Simulation summary

bare amorphous HfO2 substrate, HfCl4 adsorbed on a full inhibitor layer of aniline (bound by aniline → C6H6N* + H*; 1.7 per nm²), in-plane cell area 1.19 nm² by r2SCAN+rVV10 (remark: one patch of a glass that a learned potential made) → shortest Cl–Hf distance between the molecule and the surface (Cl in the molecule, Hf in the surface) 2.71 Å, nearest-neighbor distance from the molecule's Hf to inhibitor N 2.28 Å, shortest Hf–O distance between the molecule and the surface (Hf in the molecule, O in the surface) 2.12 Å, vertical distance of the precursor's Hf above the undisturbed layer's highest heavy atom -2.3 Å, net Bader charge on the adsorbed molecule -0.15 e
bare TiN(100), reaction [C6H5N]H* + AlHMe2 → [C6H5N]AlHMe* + CH4 (AlHMe2 = hydridodimethylaluminium) at a full inhibitor layer of aniline (bound by aniline → C6H6N* + ½ H2; 4.5 per nm²), 1.78 nm² cell, gas at 10 Pa by transition-state theory on rev-vdW-DF2//r2SCAN+rVV10 (remark: not checked against measurements; from a constrained structure, not a true saddle; the top may be a constrained point on the way into the layer; with estimated vibrations) → log10(net TOF / s⁻¹) at 150 °C, without competing reactions -10.7, log10(net TOF / s⁻¹) at 250 °C, without competing reactions -9.1, log10(net TOF / s⁻¹) at 350 °C, without competing reactions -8.0
OH-terminated a-MoO3 (4.1 OH/nm²) as a model for molybdenum native oxide, reaction C4H12NSi* + H2 → C4H13NSi + H* at a full inhibitor layer of bis(dimethylamino)dimethylsilane (bound by SiMe2(NMe2)2 + H* → SiC4H12N* + C2H7N; 2.0 per nm²), 10 Pa gas pressure, 1.46 nm² cell by transition-state theory on HSE06-D3(BJ)//r2SCAN+rVV10 (remark: r2SCAN+rVV10 missed its lab check on layers' densities and losses; from a constrained structure, not a true saddle; one patch of a glass that a learned potential made; with estimated vibrations) → Arrhenius activation energy of the reaction from the adsorbed state at 250 °C 1.89 eV, log10 k_fwd (k_fwd in s⁻¹, adsorbed reactant) at 250 °C -6.1, log10 of the probability of reaction per gas-surface collision at 250 °C -18.7
clean (110) surface of tungsten, reaction SiMe2(tBu)(NMe2) → C8H20NSi* + H* (by C-H scission; SiMe2(tBu)(NMe2) = (tert-butyl)(dimethylamino)dimethylsilane), in-plane cell area 1.13 nm² by r2SCAN+rVV10 (remark: this method missed its lab check on barriers) → transition-state energy relative to the adsorbed state 0.35 eV, E_TS − E(separated reactants) -0.90 eV
clean (111) surface of rhodium, bis(ethylcyclopentadienyl)ruthenium adsorbed on a full inhibitor layer of (dimethylamino)trimethylsilane (bound by SiMe3(NMe2) → SiC5H14N* + ½ H2; 2.0 per nm²), in-plane cell area 0.99 nm² by rev-vdW-DF2//r2SCAN+rVV10 (remark: not checked against measurements; crowded by its periodic images; its electronic state is in doubt; r2SCAN+rVV10's magnetism here may be an artefact) → molecular adsorption energy, E(surface + molecule) − E(surface) − E(molecule) -0.96 eV
clean (0001) surface of ruthenium, reaction Co(iPr-amd)2 → Co(iPr-amd)* + iPr-amd* (Co(iPr-amd)2 = bis(N,N'-diisopropylacetamidinato)cobalt), in-plane cell area 1.57 nm² by RPBE//r2SCAN+rVV10 (remark: r2SCAN+rVV10 missed its lab check on barriers; a higher saddle may lie on the way; crowded by its periodic images) → E_TS − E(separated reactants) 1.01 eV
α-cristobalite SiO2(101) slab terminated with NH2 at 4.9 groups/nm², reaction N-H* + RuCp2 → N-Ru(C5H5)* + CpH (RuCp2 = bis(cyclopentadienyl)ruthenium), 10 Pa gas pressure, 1.63 nm² cell by transition-state theory on r2SCAN+rVV10 (remark: this method missed its lab check on sticking probabilities; a higher saddle may lie on the way; the slab has a lower form; the surface is metastable, as it has a lower form) → log10(net TOF / s⁻¹) at 150 °C, without competing reactions -21.9, log10(net TOF / s⁻¹) at 250 °C, without competing reactions -16.9, log10(net TOF / s⁻¹) at 350 °C, without competing reactions -13.9, log10(net TOF / s⁻¹) at 450 °C, without competing reactions -11.9
clean (110) surface of molybdenum, inhibitor layer of (dimethylamino)dimethyl(3,3,3-trifluoropropyl)silane (bound by SiMe2(C2H4CF3)(NMe2) → SiC7H15NF3* + ½ H2), in-plane cell area 1.54 nm² by optB88-vdW//r2SCAN+rVV10 (remark: r2SCAN+rVV10 missed its lab check on layers' densities and losses) → reaction energy per added molecule from 0 to 0.7 per nm² -1.52 eV
disordered RuO2 layer on Ru(0001), with 3.8 OH per nm² (a model of ruthenium's native oxide), carrying the product of O-H* + RuO4 → O-RuO3(OH)*, reaction RuO3(OH)* + H2 → (RuO3(OH)·H2)* (with its H-H bond parted), 10 Pa gas pressure, 1.57 nm² cell by transition-state theory on optB88-vdW//r2SCAN+rVV10 (remark: not checked against measurements; its electronic state is in doubt; one patch of a glass that a learned potential made; the reference surface relaxed to a lower form; the surface rearranged as it relaxed) → Arrhenius activation energy of the reaction from the adsorbed state at 250 °C 0.86 eV, log10 k_fwd (k_fwd in s⁻¹, adsorbed reactant) at 250 °C 4.3, log10(k_−1/s⁻¹) for the reverse step at 250 °C -9.9, log10 of the probability of reaction per gas-surface collision at 250 °C -11.8
model of the native oxide film on cobalt, wurtzite CoO(0001) with bridging OH at a surface density of 5.7 nm⁻², bis(ethylbenzene)molybdenum adsorbed, in-plane cell area 1.40 nm² by r2SCAN+rVV10 → supercell dipole moment change due to adsorption, positive when the positive end points to the vacuum 0.43 e Å, ΔE_ZPE of adsorption 0.03 eV, harmonic ΔS of adsorption at 250 °C and 1 bar -200 J/(mol K)
2×1 reconstruction of the Si0.5Ge0.5 (100) surface terminated with one hydrogen per dimerized atom, reaction MoOCl4 → MoCl4* + O*, in-plane cell area 1.22 nm² by rev-vdW-DF2//r2SCAN+rVV10 (remark: r2SCAN+rVV10 missed its lab check on barriers; a higher saddle may lie on the way; one random arrangement of the alloy; other bonds change too) → E_TS − E(separated reactants) 0.19 eV
amorphous Al2O3 with 7.2 F per nm², reaction F* + MoCl5 → Cl* + MoFCl4, 1.11 nm² cell by optB88-vdW//r2SCAN+rVV10 (remark: r2SCAN+rVV10 missed its lab check on barriers; includes a rearrangement of the surface; one patch of a glass that a learned potential made; other bonds change too; the adsorbed molecule has a nearly broken bond; the slab has a lower form) → transition-state energy relative to the adsorbed state 0.34 eV
2×1 reconstruction of Si(100) with one NH2 and one H coadsorbed on each dimer and NH2 at the same end of every dimer in a row, reaction N-H* + RuCp2 → N-Ru(C5H5)* + CpH (RuCp2 = bis(cyclopentadienyl)ruthenium), 10 Pa gas pressure, 1.18 nm² cell by transition-state theory on optB88-vdW//r2SCAN+rVV10 (remark: r2SCAN+rVV10 missed its lab check on sticking probabilities; a higher saddle may lie on the way; with estimated vibrations) → Arrhenius activation energy of the reaction from the adsorbed state at 250 °C 2.04 eV, log10 k_fwd (k_fwd in s⁻¹, adsorbed reactant) at 250 °C -6.1, log10(k_−1/s⁻¹) for the reverse step at 250 °C 8.8, log10 of the probability of reaction per gas-surface collision at 250 °C -16.2
bare cubic TaN(100), distorted, reaction [C6H5N]H* + MoO2Cl2 → [C6H5N]MoO2Cl* + HCl at a full inhibitor layer of aniline (bound by aniline → C6H6N* + ½ H2; 3.9 per nm²), 1.54 nm² cell by r2SCAN+rVV10 (remark: not checked against measurements; from a constrained structure, not a true saddle; its electronic state is in doubt; the ideal slab's distortion is peculiar to this cell) → E_TS − E(separated reactants) 1.26 eV
clean (111) surface of copper, H2O adsorbed on a full inhibitor layer of butanoic acid (bound by nPrCOOH → C4H7O2* + ½ H2; 6.1 per nm²), in-plane cell area 1.48 nm² by optB88-vdW//r2SCAN+rVV10 (remark: r2SCAN+rVV10 missed its lab check on layers' densities and losses; includes a rearrangement of the surface) → molecular adsorption energy, E(surface + molecule) − E(surface) − E(molecule) -0.70 eV
a-InGaZnO4 with an OH site density of 6.9 sites/nm², reaction O-H* + MoF6 → O-MoF5* + HF (with that O pulled off the surface in the product's settled form), 10 Pa gas pressure, 1.16 nm² cell by transition-state theory on ωB97M-V//r2SCAN+rVV10 (remark: r2SCAN+rVV10 missed its lab check on sticking probabilities; a lower, reacted state exists; one patch of a glass that a learned potential made; other bonds change too; the slab has a lower form; with estimated vibrations) → log10(k_−1/s⁻¹) for the reverse step at 250 °C 7.8, log10 of the probability of reaction per gas-surface collision at 250 °C 0.0
H-passivated Ge(100)-2×1 with each dimer atom bonded to one H, reaction Si2H6 → SiH2(SiH3)* + H*, in-plane cell area 1.28 nm² by r2SCAN+rVV10 → length of the Si-Ge bond created by the reaction, measured in the product 2.38 Å, length of the H-Ge bond created by the reaction, measured in the product 1.53 Å
hydroxylated rutile SnO2(110) with terminal and bridging OH at 4.7 and 4.7 per nm² respectively, reaction C3H9OSi* + H* → C3H10OSi at a full inhibitor layer of (dimethylamino)trimethylsilane (bound by SiMe3(NMe2) + H* → SiC3H9* + C2H7N; 2.3 per nm²), in-plane cell area 1.29 nm² by transition-state theory on rev-vdW-DF2//r2SCAN+rVV10 (remark: r2SCAN+rVV10 missed its lab check on layers' densities and losses; sensitive to the slab's thickness) → E_a,des of the gaseous product at 250 °C (Arrhenius) 1.86 eV, decadic logarithm of the rate constant for release of the gaseous product from the surface in s⁻¹ at 250 °C 0.9